transition-state theory on r²SCAN+rVV10 gives Mo(CO)6 adsorbed on a full inhibitor layer of pivalic acid (bound by tBuCOOH + OH* → C5H9O2* + H2O; 2.8 per nm²) on amorphous SiO2 with 4.1 OH per nm² (1.45 nm² cell) (remark: not checked against measurements; one patch of a glass that a learned potential made; the slab has a lower form; with estimated vibrations) a Arrhenius activation energy of molecular desorption (250 °C) of 0.44 eV, a log10 of the prefactor of molecular desorption in s⁻¹ (250 °C) of 16.4, a log10 of the rate constant of molecular desorption in s⁻¹ (150 °C) of 11.2, a log10 of the rate constant of molecular desorption in s⁻¹ (250 °C) of 12.2 and a log10 of the rate constant of molecular desorption in s⁻¹ (350 °C) of 12.9.
transition-state theory on rev-vdW-DF2//r²SCAN+rVV10 gives acetic acid adsorbed on β-Si3N4(0001) with 6.0 OH and 6.0 NH per nm² (1.50 nm² cell) (remark: not checked against measurements; the slab has a lower form) a Arrhenius activation energy of molecular desorption (250 °C) of 0.62 eV, a log10 of the rate constant of molecular desorption in s⁻¹ (150 °C) of 9.2, a log10 of the rate constant of molecular desorption in s⁻¹ (250 °C) of 10.6, a log10 of the rate constant of molecular desorption in s⁻¹ (350 °C) of 11.6 and a log10 of the rate constant of molecular desorption in s⁻¹ (450 °C) of 12.3.